DFT results

| formula | space group | functional | total magnetic moment per atom [μ_B/atom] |
|---|---|---|---|
| K₆CuAsO₂ | Cmmm, No. 65 | r2SCAN+rVV10 | 0.00 |